{"compound": "LiSeAsS", "space_group": "Cm", "system": "(010) surface, 7.9 Å film", "method": "GGA-PBEsol", "electron affinity [eV]": 4.56}
{"compound": "gadolinium oxide chloride (GdOCl)", "space_group": "P4/nmm, No. 129", "system": "(100) surface plane, 9.7 Å film", "method": "HSE", "electron affinity [eV]": 1.32}
{"compound": "Br1 H1 I1 Y1", "space_group": "P-3m1, No. 164", "system": "2D sheet, 2 layers", "method": "LDA", "electron affinity [eV]": 3.21}
{"compound": "strontium gold phosphide (SrAuP)", "space_group": "Cmc21, No. 36", "system": "(100) surface plane, 12.0 Å film", "method": "GGA-PBEsol", "electron affinity [eV]": 3.78}
{"compound": "As1 K1 O6 Se1", "space_group": "P312, No. 149", "system": "(11-20) surface plane, 7.3 Å film", "method": "HSE", "electron affinity [eV]": 4.18}
{"compound": "Ge1 O4 Ti1", "space_group": "I-4m2, No. 119", "system": "(100) surface plane, 9.3 Å film", "method": "r²SCAN", "electron affinity [eV]": 4.39}
{"compound": "Cd1 In1 S1 Sb1", "space_group": "R3m, No. 160", "system": "(11-20) surface plane, 8.8 Å film", "method": "PBEsol+D3(BJ)", "electron affinity [eV]": 3.76}
{"compound": "rubidium mercury bismuth bromide (RbHgBiBr6)", "space_group": "P312, No. 149", "system": "(11-20) surface plane, 11.0 Å film", "method": "mBEEF", "electron affinity [eV]": 4.09}